Calculated properties

Within PBE, GdGa3O6 in R3 (remark: doubtful) is found to have a direction-averaged hole mass mh (harmonic mean) of 3.142 m0.